Computed values

SOGGA11-X gives CsTlBa2Br6 (R3, No. 146) a calculated minimum vertical band gap of 6.710 eV. DFT-r2SCAN predicts that ordered W0.5Mo0.5Si1.25Ge0.75 (I4mm, No. 107) has a mean atomic volume of 14 Å3/atom. DFT-r2SCAN predicts that ordered Mg0.25Hg0.5Zn0.25Te (Pmm2, No. 25) has a volumetric mass density of 6.258 g/cm3, a mean nearest-neighbor separation of 2.731 angstrom, a cell length a of 4.550 angstrom, a unit-cell parameter b of 9.129 angstrom, a unit-cell parameter c of 6.396 angstrom and a ⟨d⟩ from the Mg site to its 4 NNs of 2.795 angstrom. PET-OMat-S (machine-learned potential) gives InMnGaF6 (P312, No. 149) a C44 of 9.78 GPa, a Poisson's ratio (Hill) of 0.337, a v_L (polycrystal) of 3.589 km s⁻¹, a transverse sound velocity v_t of the polycrystalline aggregate of 1.780 km s⁻¹ and a Debye temperature from elastic constants of 229.8 K. DFT-HSE06 predicts that Ba2ZnO3 (Immm, No. 71) has a volumetric mass density of 6.131 g/cm3, a mean nearest-neighbor separation of 2.241 angstrom, a cell length a of 3.721 angstrom, a unit-cell parameter b of 4.267 angstrom and a ⟨d⟩ from the Ba site to its 7 NNs of 2.773 angstrom. PET-OMat-S (machine-learned potential) gives Ga3P2Sb (I-4m2, No. 119) a mean atomic volume of 24 Å3/atom. vdW-DF3-opt2 gives Ba2LiAuAs2 (P-6m2) (+2% biaxial strain in the (10-10) plane, other dimensions held) a near-Fermi-level density of states (DOS, window half-width ≈ 0.2 eV) of 0.028 states/eV per atom. DFT-HSE06 gives ordered In0.5Ga0.25Al0.25Sb0.5As0.5 (P1, No. 1) a ΔE_f of -0.3 eV/atom. DFT-r2SCAN predicts that Ag2S3 (Fdd2, No. 43) has a volumetric mass density of 4.976 g/cm3, a mean nearest-neighbor separation of 2.389 angstrom, a cell length a of 11.54 angstrom, a unit-cell parameter b of 14.26 angstrom, a unit-cell parameter c of 5.064 angstrom and a mean interatomic distance between sulfur and its 2 nearest neighbouring atoms of 2.400 angstrom. SevenNet-0 (machine-learned potential) predicts that Ti2RuCu (P4/mmm, No. 123) has a shear modulus (VRH average) of 30.04 GPa, a Hill-averaged Young's modulus of 85.26 GPa, a Poisson's ratio (Hill) of 0.419, a v_L (polycrystal) of 5.412 km s⁻¹, a transverse sound velocity v_t of the polycrystalline aggregate of 2.020 km s⁻¹ and a Debye temperature from elastic constants of 278.8 K. DFT-r2SCAN predicts that ordered LaAuZn2In0.5Ga0.5 (C222, No. 21) has a ΔE_f of -0.5 eV/atom. rVV10 gives V2MoS5Te (P3m1, No. 156) a mean atomic volume of 19 Å3/atom. DFT-HSE06 gives Sr2MgBN3 (P4/mmm, No. 123) a calculated E_gap of 1.4 eV. MACE-MPA-0+D3(BJ) (machine-learned potential) gives AlPSiSe (P3m1, No. 156) a K_0 of 48 GPa. DFT-r2SCAN gives ordered Cd0.2Mg0.8S0.4Te0.6 (Cm, No. 8) a mean interatomic distance between magnesium and its 4 nearest neighbouring atoms of 2.667 angstrom. r²SCAN+SOC gives gupeiite (Fe3Si) (uniaxial [110] strain of -3.6%) a magnetic moment of 1.7 μB/atom. In experiments on unstrained Fe3Si (DO3, Fm-3m), the saturation moment per atom is 1.2 μB (extrapolated to 0 K).